beta-SiC, Br atom occupying a C lattice site (BrC), charge +1, no free-carrier scattering, 1e20 defects/cm³; PBEsol (partly with r2SCAN force constants) + T-matrix and Boltzmann transport (remark: the same calculation in r2SCAN missed its lab check on dopants that give free carriers; the defect's scattering is probably a little low; may not be converged in the phonon mesh; from a small supercell, whose images affect the defect strongly); lattice thermal conductivity at 300 K with a boundary scattering length of 20 nm: 28.4 W/m·K; lattice thermal conductivity at 300 K with a boundary scattering length of 100 nm: 58.9 W/m·K; lattice thermal conductivity at 300 K with a boundary scattering length of 1000 nm: 91.3 W/m·K
rhombohedral ZnInGaO4 in #160, Co atom occupying a Zn lattice site (CoZn), ordered model, charge +1, 4 unpaired electrons, no free-carrier scattering, 1e20 defects/cm³; r2SCAN + T-matrix and Boltzmann transport (remark: this method missed its lab check on dopants that give free carriers; the defect's scattering is probably a little low; leaves out scattering by the defect's spin or reorientation; the change in the bonds probably reaches beyond the atoms calculated; the real, disordered material conducts heat much less well); lattice thermal conductivity perpendicular to the c axis at 300 K: 25.2 W/m·K; lattice contribution to the thermal conductivity in the c direction at 300 K: 16.6 W/m·K
ZnO, Pd atom occupying a Zn lattice site (PdZn), charge +1, 3 unpaired electrons, no free-carrier scattering, 1e20 defects/cm³; HSE06 (partly with r2SCAN force constants) + T-matrix and Boltzmann transport (remark: the same calculation in r2SCAN missed its lab check on dopants that give free carriers; the defect's scattering is probably a little low; leaves out scattering by the defect's spin or reorientation); lattice thermal conductivity perpendicular to the c axis at 300 K: 39.1 W/m·K; lattice contribution to the thermal conductivity in the c direction at 300 K: 39.9 W/m·K
Si, Ru at an interstitial site (Ru(i)), neutral, 2 unpaired electrons; r2SCAN + T-matrix and Boltzmann transport (remark: this method missed its lab check; leaves out scattering by the defect's spin or reorientation); lattice thermal conductivity (LTC) with 1 × 10^17 defects/cm^3 at T = 300 K: 164 W/m·K; phonon thermal conductivity at 300 K and a defect density of 1 × 10¹⁸ cm⁻³: 158 W/m·K; κph (T = 300 K, n_def = 1 × 10¹⁹ cm⁻³): 128 W/m·K; lattice thermal conductivity κL (300 K, 1e20 defects/cm³): 68.3 W/m·K
beta-Ga2O3, Br atom occupying an O lattice site (BrO), threefold (two octahedral Ga neighbors) O site, charge +1, no free-carrier scattering, 1e20 defects/cm³, averaged over directions; PBEsol (partly with r2SCAN force constants) + T-matrix and Boltzmann transport (remark: the same calculation in r2SCAN missed its lab check on dopants that give free carriers); phonon thermal conductivity at 300 K with the defect's mass mismatch but unchanged force constants: 15.8 W/m·K
diamond (C), I at a substitutional site (IC), charge +2, 1 unpaired electron, no free-carrier scattering, 1e20 defects/cm³; HSE06 (partly with r2SCAN force constants) + T-matrix and Boltzmann transport (remark: the same calculation in r2SCAN missed its lab check on dopants that give free carriers; leaves out scattering by the defect's spin or reorientation; from a small supercell, whose images affect the defect strongly); phonon thermal conductivity at 300 K with the defect's mass mismatch but unchanged force constants: 558 W/m·K; phonon thermal conductivity at 300 K with defect-induced force-constant changes but no mass difference: 482 W/m·K
zinc-blende GeSi in #216, Mg atom occupying a Si lattice site (MgSi), ordered model, neutral, 2 unpaired electrons; PBEsol (partly with r2SCAN force constants) + T-matrix and Boltzmann transport (remark: the same calculation in r2SCAN missed its lab check; leaves out scattering by the defect's spin or reorientation; the change in the bonds probably reaches beyond the atoms calculated; rough, as its electronic state depends on the k-points; the real, disordered material conducts heat much less well); lattice thermal conductivity (LTC) with 1 × 10^17 defects/cm^3 at T = 300 K: 108 W/m·K; phonon thermal conductivity at 300 K and a defect density of 1 × 10¹⁸ cm⁻³: 101 W/m·K; κph (T = 300 K, n_def = 1 × 10¹⁹ cm⁻³): 76.0 W/m·K; lattice thermal conductivity κL (300 K, 1e20 defects/cm³): 36.9 W/m·K; phonon heat conductivity for 1 × 10²¹ defects per cubic centimeter at 300 K: 13.0 W/m·K
AlN, Mg at an interstitial site (Mg(i)), neutral, 1e20 defects/cm³; HSE06 (partly with r2SCAN force constants) + T-matrix and Boltzmann transport (remark: the same calculation in r2SCAN missed its lab check); lattice thermal conductivity perpendicular to the c axis at 300 K: 127 W/m·K; lattice contribution to the thermal conductivity in the c direction at 300 K: 113 W/m·K
β-Si3N4, S atom occupying a N lattice site (SN), 2c (on the threefold axis) N site, charge -1, no free-carrier scattering, 1e20 defects/cm³, averaged over directions; r2SCAN + T-matrix and Boltzmann transport (remark: this method missed its lab check on dopants that give free carriers; the defect's scattering is probably a little low; this method makes the pure crystal's conductivity far too high); lattice thermal conductivity at 300 K with a boundary scattering length of 20 nm: 17.1 W/m·K; lattice thermal conductivity at 300 K with a boundary scattering length of 100 nm: 33.4 W/m·K; lattice thermal conductivity at 300 K with a boundary scattering length of 1000 nm: 63.9 W/m·K